We ran r2SCAN+rVV10 on Fr2SiS4 in C2/m, no. 12 and found that its field gradient Vzz (Si) is -4.23 ×10²¹ V/m² and its field gradient's asymmetry (Si) is 0.33.
We ran r2SCAN on Al3Cr4Nb2C3 in C2/c, no. 15 and found that its field gradient Vzz (Nb) is -1.29 ×10²¹ V/m², its field gradient's asymmetry (Nb) is 0.21, its quadrupole coupling size (Nb) is 9.98 MHz and its highest NQR line (Nb) is 1.66 MHz.